| formula | case | theory | remark | result |
|---|---|---|---|---|
| amorphous InGaZnO4 with 6.9 OH groups/nm² | surface O atom (bonded to H, and to C of the adsorbate; 1.3 Å above the adsorbate-free surface's top heavy atom) beside reacted CO (turned into CHO2 (with OH from the slab, on In and Zn)), coverage = 0.86/nm2 | HSE06 ΔSCF on r2SCAN+rVV10 geometries | its lab check passed, but had no case like this; one small patch, and a learned potential made the glass; the surface is metastable, as it has a lower form; other products may be lower | O 1s XPS binding energy referred to the vacuum level of the surface before adsorption and calibrated to a single measured peak 539.10 eV; E_B(O 1s) − E_B(substrate O 1s) 4.57 eV |
| sandwich of non-crystalline ZrO2 between TiN(001) slabs (oxygen content raised by 5.2 atoms per nm²) | O atom (bonded to 1 Ti at 1.87 Å and 2 Zr at 2.14 to 2.25 Å; 2.0 Å into the amorphous ZrO2 from the electrode's outer plane) in a stack | PBEsol ΔSCF on r2SCAN geometries | atoms' shifts narrowly missed their lab check; one small model of the interface; the oxide's binding energies are probably too high | E_B(O 1s) relative to E_F, calibrated to one measured peak 530.19 eV |